Simulation summary

According to PW91, an isolated sheet of Mo₃Se₅S (biaxially strained in plane by +0.75%) has a calculated electronic band gap of 1.4 eV.
At the MACE-MPA-0 (machine-learned potential) level, ZrHfN (space group Pmn2₁, #31) shows a bulk modulus K of 176 GPa.